Calculated properties

With r2SCAN ΔSCF on r2SCAN+rVV10 geometries, we obtain for a C atom (bonded to 3 H and Si; one of 3 alike) of intact adsorbed SiHMe3 on bare monoclinic HfO2(001) (coverage 0.95 per nm²) (remark: not checked against measurements; the surface is metastable, as it has a lower form; at best metastable, as a reacted form is lower) a core-level C 1s binding-energy shift (relative to C bonded to 3 H and Si in gaseous SiHMe3) of 0.00 eV, an initial-state part of the C 1s shift (relative to C bonded to 3 H and Si in gaseous SiHMe3) of 0.99 eV and a final-state (screening) part of the C 1s shift (relative to C bonded to 3 H and Si in gaseous SiHMe3) of -0.99 eV.
With DFT-HSE06, we obtain for a Sn(Si)-S(O) pair in alpha-quartz silica in P3221, #154 (spin magnetic moments of 1 and 0 μB in charge states +1 and 0, respectively) a mass-weighted displacement ΔQ between the charge states (+1/0) of 4.24 amu^½ Å and a largest displacement of an atom between the charge states (+1/0) of 0.30 Å.
Calculations on atomic N on the Mo(100) surface (1.3 N atoms/nm², most stable site) with rev-vdW-DF2 (remark: run without spin, though it may be magnetic) yield a vibrational frequency of N in the fixed host (lowest of three modes) of 383 cm⁻¹, a vibrational frequency of N in the fixed host (middle of three modes) of 385 cm⁻¹ and a vibrational frequency of N in the fixed host (highest of three modes) of 487 cm⁻¹.
With r2SCAN+rVV10//rev-vdW-DF2, we obtain for the reaction RuCp2* → Ru(cyclo[CCHCHCHCH])(Cp)* + H* on Al-terminated RuAl(100) precovered with 6.2 CH3 per nm² (1.61 nm² cell) (remark: the same calculation in rev-vdW-DF2 missed its lab check on clean surfaces' barriers) an activation barrier from the adsorbed reactant of 1.53 eV, an energy of the transition state relative to the gas-phase reactant of 0.71 eV and an energy of the transition state less that on the clean surface, both relative to the gas of 0.27 eV.
Calculations on the reaction CO* → C* + O* on Ir(100) with harmonic transition-state theory on r2SCAN+rVV10//rev-vdW-DF2 (remark: the same calculation in rev-vdW-DF2 missed its lab check on barriers) yield a log10 of the forward rate constant in s⁻¹ (200 °C) of -11.0, a log10 of the forward rate constant in s⁻¹ (300 °C) of -7.1, a log10 of the forward rate constant in s⁻¹ (400 °C) of -4.3, a log10 of the backward rate constant in s⁻¹ (300 °C, per site at unit coverages) of -0.8 and a log10 of the reaction probability per collision from the gas (300 °C) of -1.5.
With DFT-r2SCAN, we obtain for an O(i) center in Ti3SiC2 (titanium silicon carbide) in P63/mmc, #194 (O pushes one C aside and takes its lattice position, H2O/H2 atmosphere at 1 bar of each gas, barring compound formation) (remark: not checked against measurements; the lowest interstitial has a host atom off its site, which may take a high barrier to reach; beyond the dilute limit, so only a formal value) a log10 of the solubility in O atoms per host atom (100 °C) of 3.9, a log10 of the solubility in O atoms per host atom (400 °C) of 1.3 and a log10 of the solubility in O atoms per host atom (800 °C) of 0.2.
With RPBE on r2SCAN geometries, we obtain for diffusion of interstitial Bi in WN (tungsten mononitride) in Pm-3m, #221 (remark: not checked against measurements) an energy of the true interstitial above the lowest form, where it takes a host atom's site of 2.09 eV.
Calculations on CoSi2 (cobalt disilicide) in Fm-3m, #225 (cubic fluorite, shear plane (110), shear direction [001], all other σij = 0) with DFT-r2SCAN (remark: not checked against measurements; approximate; only a few wavevectors were tested) yield a true stress at the first instability (by a soft phonon) of 8.67 GPa and an engineering shear strain at the first instability of 11.2 %.
With r2SCAN+rVV10, we obtain for ZrO2:Sn (6.25 cat%) in the monoclinic P21/c phase (in-plane lattice fixed to the polar phase's (111) plane at -2% biaxial strain, most stable orientation of this phase, one Zr30Sn2O64 special quasirandom structure) (remark: not checked against measurements; the monoclinic phase is strongly distorted) a mean static permittivity (at fixed strain) of 22.3, a static permittivity normal to the film (at fixed strain, with its long axis at about 55° to the film's normal, its twofold axis at about 55° to the film's normal and the normal within its acute angle) of 21.0, a mean optical permittivity of 4.84, a lowest principal static permittivity (at fixed strain) of 16.2, a middle principal static permittivity (at fixed strain) of 21.9 and a highest principal static permittivity (at fixed strain) of 28.9.
Calculations on SiH3N(CH3)2* → N(CH3)2* + SiH3* on Cl-precovered, Si-terminated TaSi2(10-12) (7.9 Cl/nm²) (cell cross-section 1.53 nm^2) with harmonic transition-state theory on optB88-vdW//rev-vdW-DF2 (remark: the same calculation in rev-vdW-DF2 missed its lab check on clean surfaces' barriers; the surface itself rearranges; the layer rearranges into a higher form than its reference, and a lower one may exist; an adsorbed state may be short-lived; it may split as it lands; the layer has a lower arrangement that the search missed; may include a further rebuilding of the surface; may be too fast, as any rise to the separated fragments isn't counted) yield a log10 of the forward rate constant in s⁻¹ (200 °C) of 7.1, a log10 of the forward rate constant in s⁻¹ (300 °C) of 8.2 and a log10 of the forward rate constant in s⁻¹ (400 °C) of 9.0.
With r2SCAN+rVV10, we obtain for the reaction PH2C(CH3)3(g) → PHC(CH3)3* + H* (dissociative adsorption) at two atoms of one trimer (bare As and bare As) on bare GaAs(111)B-(2×2) (periodic surface cell, 1.66 nm²) (remark: this method missed its lab check on barriers) an activation barrier (from the adsorbed state) of 2.27 eV, a transition-state energy (relative to the separated reactants) of 1.85 eV, a reverse barrier of 1.88 eV and an overall barrier (largest rise from any state to a later one) of 2.27 eV.
Calculations on a Ga dangling bond (backed by three N) near the interface of SiO2 on GaN(1-100) (0.7 Å into the GaN from interface 2, total charge 0, reaction: Ga• + HF → Ga-F + H) with HISS + transition-state theory with a kT/h prefactor (remark: one path at one site in one model; an end point may not be fully relaxed; more than one step, with one saddle converged; not checked against measurements) yield a log10 of the zero-point-corrected forward rate per second (at 125 °C) of -5.8, a log10 of the zero-point-corrected forward rate per second (at 400 °C) of 2.1, a log10 of the zero-point-corrected reverse rate per second (at 125 °C) of 0.5 and a log10 of the zero-point-corrected reverse rate per second (at 400 °C) of 5.8.
With G0W0@ωB97X-D3(BJ)//ωB97X-D3(BJ), we obtain for gaseous MoMeF2 (name: difluoro(methyl)molybdenum) (remark: not checked against measurements) a binding energy of occupied level 1 (counted from the highest, with levels of like energy grouped) of 8.9 eV, a binding energy of occupied level 2 (counted from the highest, with levels of like energy grouped) of 9.2 eV, a binding energy of occupied level 3 (counted from the highest, with levels of like energy grouped) of 9.4 eV, a binding energy of occupied level 4 (counted from the highest, with levels of like energy grouped) of 11.0 eV, a binding energy of occupied level 5 (counted from the highest, with levels of like energy grouped) of 11.4 eV and a binding energy of occupied level 6 (counted from the highest, with levels of like energy grouped) of 14.4 eV.
Calculations on the band of the symmetric C-H stretch of CH3 bonded to N (2 modes per cell) at the reacting site after the step SiMe3(NMe2) → SiMe3* + NMe2* on bare Cu(111) (0.9 nm² cell) with r2SCAN+rVV10 (remark: not checked against measurements; the product may have lower forms) yield an infrared intensity (per cell, field normal to the surface) of 0.7 km/mol.
With PBEsol on HSE06 geometries, we obtain for a Sc(Mg)-Sc(Mg) pair in periclase (magnesium oxide) (charge 0, spin 1, about D2h symmetry, nucleus: Sc with 6 O at 2.17 to 2.25 Å, part of the defect and with the most spin, mean of 2 alike) (remark: transition-metal guests' couplings missed their lab check; the orbital term is left out, and may be large) an isotropic ⁴⁵Sc hyperfine coupling a of 1.50 MHz and an axial ⁴⁵Sc hyperfine coupling b (A∥ = a + 2b) of 12.1 MHz.
With r2SCAN+rVV10, we obtain for an isolated Fe adatom on Pt(100) an energy change on exchange with a surface atom of 0.354 eV.